Calculated properties

amorphous InGaZnO4, O atom (neighbours Zn at 1.97 Å (which has 4 O), Ga at 2.01 Å (6 O), In at 2.11 Å (5 O), In at 2.54 Å (5 O)), defect-free, quenched sample 5, 1 eV broadening, energy scale calibrated to ZnO's measured peak by LAK with a full core hole on r2SCAN geometries (remark: such values missed their lab check; a learned potential made the glass) => onset of the O K-edge absorption (where the cross-section reaches 0.25 Mb) 531.69 eV, centroid of the O K-edge absorption (over 528 to 548 eV) 538.42 eV, peak energy of the O K-edge absorption (1st of 5 peaks) 533.0 eV, peak energy of the O K-edge absorption (2nd of 5 peaks) 535.0 eV, peak energy of the O K-edge absorption (3rd of 5 peaks) 538.5 eV, peak energy of the O K-edge absorption (4th of 5 peaks) 543.6 eV